{"compound": "hydroxylated bixbyite In2O3(111) with 3.4 bridging OH/nm²", "system": "reaction O-H* + O-Sn(NMe2)3* → (O)2Sn(NMe2)2* + HNMe2 (later ligand exchange; following O-H* + Sn(NMe2)4 → O-Sn(NMe2)3* + HNMe2; the grafted Sn is bonded to one O of the surface), 1.78 nm² supercell", "method": "r2SCAN+rVV10", "remark": "not checked against measurements", "reaction energy to infinitely separated products (best site among those sampled) [eV]": 2.27, "reaction energy ΔE before by-product desorption, products adsorbed [eV]": 1.06}
{"compound": "amorphous oxide with a metal composition of In:Ga:Zn = 5:1:6", "system": "O atom (bonded to 2 In, 1 Ga and 1 Zn; 2.90 Å from the defect) at an O vacancy holding two H (charge 0; as two H on metals; the missing O was bonded to 3 In; nearest metals In at 2.0 Å, In at 2.4 Å, In at 2.5 Å, In at 2.6 Å and In at 3.1 Å)", "method": "r2SCAN", "remark": "such values missed their lab check; a learned potential made the glass; includes a lasting rearrangement of the glass; the sign means little, as η is near 1", "¹⁷O quadrupolar coupling constant C_Q [MHz]": -1.53, "quadrupole asymmetry parameter η": 0.96}
{"compound": "gaseous Au(PF3)", "system": "name: (trifluorophosphine)gold", "method": "B2GP-PLYP-D3(BJ)//ωB97X-D3(BJ)", "remark": "not checked against measurements", "IE_v [eV]": 7.51, "adiabatic ionization energy [eV]": 7.24, "electron affinity (vertical) [eV]": 1.06, "electron affinity (adiabatic) [eV]": 2.15, "VDE of the anion [eV]": 2.82}
{"compound": "a-InGaZnO4 at a low density of 5.53 g/cm³", "system": "O atom (bonded to 1 Ga and 2 Zn; to 1 Ga and 3 Zn without the defect; 3.40 Å from the defect) at interstitial H (charge +1; as a hydroxyl; nearest metals Zn at 2.4 Å, Zn at 2.4 Å, Zn at 2.4 Å, Ga at 2.4 Å and In at 2.7 Å)", "method": "LAK on r2SCAN geometries", "remark": "such values missed their lab check; a learned potential made the glass", "¹⁷O quadrupolar coupling constant C_Q [MHz]": 3.65}
{"compound": "pair of neutral O and Au atoms in vacuum", "system": "lowest-energy state found, μ > 0 for Au(δ+) polarity", "method": "scalar-relativistic r2SCAN", "dipole moment at R = 0.5 Å [D]": -2.97, "dipole moment at R = 0.6 Å [D]": -2.03, "dipole moment at R = 0.7 Å [D]": -2.09, "dipole moment at R = 0.8 Å [D]": -2.38, "dipole moment at R = 0.9 Å [D]": -2.38, "dipole moment at R = 1 Å [D]": -1.92}
{"compound": "3C-SiC (F-43m) containing 3.0×10²¹ cm⁻³ of substitutional Bi_Si (6.25% of the Si sublattice)", "system": "periodic charge-neutral doping, pristine r2SCAN lattice constants, SOC not included", "method": "LAK on r2SCAN geometries", "remark": "not checked against measurements", "number of free electrons donated by each dopant atom": 1}
{"compound": "*CH3C(C)CH3 → *CH3C(C)CH2 + *H on TaSi2(10-12) (Si-terminated)", "method": "RPBE//rev-vdW-DF2", "remark": "not checked against measurements; the surface itself rearranges", "reaction energy with each species adsorbed separately [eV]": 0.04}
{"compound": "F-adsorbed Si(100) (θ = 3.4 F/nm², clean starting surface: p(2×2), buckled dimers)", "system": "1.18 nm² supercell", "method": "HSE06//r2SCAN+rVV10", "remark": "r2SCAN+rVV10 missed its lab check on level shifts", "change in the vacuum level from the unmodified surface, with potentials aligned deep in the slab [eV]": 0.66}
{"compound": "amorphous Al2O3 with 7.2 OH per nm²", "system": "reaction Hf(NEtMe)4 → HfC12H32N4(H)* (in which the surface's O-H bond parts, with what it took from the surface in brackets; Hf(NEtMe)4 = tetrakis(ethylmethylamido)hafnium), 2.22 nm² cell, gas at 10 Pa", "method": "transition-state theory on rev-vdW-DF2//r2SCAN+rVV10", "remark": "this method missed its lab check on sticking probabilities; includes a surface proton's move; no saddle was found; one patch of a glass that a learned potential made; the product can fall back, so it assumes a further step that takes 1 s; the slab has a lower form", "log10(net TOF / s⁻¹) at 150 °C, without competing reactions": 4.1, "log10(net TOF / s⁻¹) at 250 °C, without competing reactions": 1.6, "log10(net TOF / s⁻¹) at 350 °C, without competing reactions": -1.5, "log10(net TOF / s⁻¹) at 450 °C, without competing reactions": -3.8}
{"compound": "AlN(10-10), with one NH2 on each top Al and one H on each top N, after replacing 1.1 NH2 per nm² by Cl", "system": "reaction NH2(surface) + HCl(g) → Cl(surface) + NH3(g), 0.93 nm² cell", "method": "r2SCAN+rVV10", "remark": "not checked against measurements", "average reaction energy from zero to this coverage [eV]": -1.04}
{"compound": "C–C scission step star-C4* → CCC* + C* on the Ru (0001) facet", "system": "star-C4: three bare carbon atoms around a fourth", "method": "harmonic transition-state theory on r2SCAN+rVV10//rev-vdW-DF2", "remark": "the same calculation in rev-vdW-DF2 missed its lab check on barriers", "base-10 logarithm of the forward reaction rate constant in s⁻¹ at 200 °C": 6.4, "base-10 logarithm of the forward reaction rate constant in s⁻¹ at 300 °C": 7.6, "base-10 logarithm of the forward reaction rate constant in s⁻¹ at 400 °C": 8.5, "log10 of the reverse rate constant in s⁻¹ at 300 °C, per site at unit coverages": -0.5}
{"compound": "Al7ScN8", "space_group": "Cm", "system": "interstitial Cl, chemically ordered alloy, elemental reservoirs (Δμ_i = 0 for all species)", "method": "HSE06", "remark": "a lower state may be missing; not converged with the cell's size; the guest may have taken a host atom's site; not checked against measurements", "defect formation energy at the valence band maximum (q = +3) [eV]": 0.41, "defect formation energy at the valence band maximum (q = +2) [eV]": 1.21}
{"compound": "a 4-atom Ta cluster on bare β-Mo2N(001)", "system": "lowest heaped or upright form", "method": "PBEsol", "minimum Ta–Ta distance within the cluster [Å]": 2.56, "distance to the nearest surface N atom [Å]": 2.08, "overall charge state of the cluster from Bader charge analysis [e]": 1.20, "cluster net spin magnetic moment from Hirshfeld analysis [μ_B]": 1.5, "E_adh (vs. isolated cluster at its as-adsorbed geometry, positive if bound) [eV]": 10.55}
{"compound": "amorphous indium gallium zinc oxide (In:Ga:Zn = 1:4:1 in atomic ratio) with interstitial oxygen", "system": "site that forms a peroxide in charge state 0, with one O bonded to Ga at 1.96 Å and In at 2.28 Å and the other to Ga at 1.97 and 2.11 Å", "method": "HSE06", "remark": "a learned potential made the glass; not checked against measurements, and a related check on crystals missed; a single hole may be bound too weakly; one site in one model", "transition level ε(0/-) measured down from the CBM [eV]": 0.36, "transition level ε(-/2-) measured down from the CBM [eV]": 1.68, "transition level ε(0/-) measured from the VBM [eV]": 2.51, "transition level ε(-/2-) measured from the VBM [eV]": 1.19}
{"compound": "monoclinic zirconium dioxide", "space_group": "P21/c", "system": "interstitial N, charge -2, spin 1/2, about C1 symmetry, nucleus: O with 3 Zr at 2.05 to 2.19 Å and 1 N at 2.20 Å, 2.2 Å from the atom with the most spin", "method": "DD-PBE0 on HSE06 geometries", "remark": "this charge is never the stable one", "a_iso(¹⁷O) [MHz]": -42.4, "uniaxial hyperfine constant b of the oxygen-17 nucleus (A∥ = a + 2b) [MHz]": -29.6, "¹⁷O quadrupole coupling constant [MHz]": 0.92, "atomic spin population (Voronoi partitioning) [electrons]": 0.172}
{"compound": "MeSH adsorbed on Mo(110), with half a layer of O in threefold hollows (2×1)", "system": "coverage 0.89 per nm², reacted: split into CH3S (on Mo) and H (on Mo), 1 S-H bond opened", "method": "r2SCAN+rVV10", "remark": "not checked against measurements; other products may be lower", "energy change on reactive adsorption of the gas-phase molecule (negative if exothermic) [eV]": -2.30}
{"compound": "Mo(CO)6 adsorbed on α-cristobalite SiO2(101) with 4.9 single silanols per nm²", "system": "coverage 0.61 per nm², intact", "method": "RPBE-D3//r2SCAN+rVV10", "remark": "the same calculation in r2SCAN+rVV10 missed its lab check", "adsorption energy (negative if bound) [eV]": -0.47}
{"compound": "pair of neutral Zr and Cd atoms in vacuum", "system": "energetically lowest electronic state obtained", "method": "scalar-relativistic r2SCAN", "relative energy E_rel of the second-lowest vs. the lowest electronic configuration found at 0.8 Å [eV]": 0.41, "relative energy E_rel of the second-lowest vs. the lowest electronic configuration found at 0.9 Å [eV]": 0.62, "relative energy E_rel of the second-lowest vs. the lowest electronic configuration found at 1 Å [eV]": 0.85, "relative energy E_rel of the second-lowest vs. the lowest electronic configuration found at 1.1 Å [eV]": 0.90, "relative energy E_rel of the second-lowest vs. the lowest electronic configuration found at 1.2 Å [eV]": 0.81, "relative energy E_rel of the second-lowest vs. the lowest electronic configuration found at 1.3 Å [eV]": 0.61}
{"compound": "rhombohedral perovskite LAO", "system": "complex of interstitial H and interstitial H, energetically preferred configuration in each charge state", "method": "r2SCAN", "remark": "rough, as the host's stress is far from linear; not checked against measurements", "P_min (q = +2, E_F at VBM), lowest principal value of the elastic dipole tensor P_ij (P > 0 for expansion) [eV]": 3.5, "second-largest principal value of the elastic dipole tensor P_ij at q = +2 with the Fermi level at the valence band edge (positive sign for expansion) [eV]": 7.2, "largest elastic dipole eigenvalue at charge +2, Fermi energy at the valence-band maximum (positive if the lattice expands) [eV]": 19.9}
{"compound": "V_O + N near the interface of a-HfO2 on a-In2O3", "system": "distance from interface 1 into the amorphous In2O3: 1.3 Å", "method": "HSE06", "remark": "one site in one model", "total spin magnetisation in charge state 0 [μ_B]": 1, "shortest bond distance from the N atom, to a neighbouring In, charge state 0 [Å]": 2.125, "intrinsic atomic orbital charge, N atom, q = 0 [e]": -0.68, "maximum on-site spin moment from Hirshfeld partitioning, on N, charge state 0 [μ_B]": 0.80}
{"compound": "graphite (0001)", "system": "one impact of a neutral 5 eV Ar atom, θ_i = 45° from the normal, impact parameters b_1 = 2.00 Å and b_2 = 1.01 Å (both top-layer C), T_s = 0 K, at F_max on the projectile", "method": "RPBE on r2SCAN geometries", "remark": "not checked against measurements; one trajectory, not a mean", "potential energy relative to the slab at rest and the projectile at infinity [eV]": 2.19}
{"compound": "gas-phase electron-impact dissociative ionization e + W(CO)4(NH3) → W(CO)3(NH3)⁺ + CO + 2e", "method": "r2SCAN-D4//ωB97X-D3(BJ)", "remark": "not checked against measurements", "thermodynamic energy threshold E_thr at 0 K [eV]": 9.41}
{"compound": "N dopant at the O site of amorphous In-Ga-O with cation ratio In:Ga = 1:2", "system": "in place of an O atom that had two Ga neighbors at 1.81 and 1.86 Å and one In neighbor at 2.06 Å", "method": "HISS", "remark": "a learned potential made the glass; not checked against measurements, and a related check on crystals missed; a single hole may be bound too weakly; one site in one model", "transition level ε(+/0) measured down from the CBM [eV]": 1.95, "transition level ε(0/-) measured down from the CBM [eV]": 0.99, "transition level ε(+/0) measured from the VBM [eV]": 1.93, "transition level ε(0/-) measured from the VBM [eV]": 2.88}
{"compound": "β-gallium(III) oxide", "space_group": "C2/m", "system": "complex of the O self-interstitial and a Ti-for-Ga substitution, energetically preferred configuration in each charge state", "method": "HSE06", "remark": "not checked against measurements", "relaxation volume ΔV_rel of the -1 charge state, Fermi energy at the valence band edge [Å3]": 12.3, "relaxation volume (charge state -1, electron reservoir at the CBM) [Å3]": 4.9, "slope of defect formation energy vs. (001) biaxial tensile strain, charge state -1, Fermi level at VBM [meV/%]": -204, "strain sensitivity of the charged-state formation energy at the VBM, q = -1, uniaxial tensile stress along [100], signed per unit tensile strain [meV/%]": -23}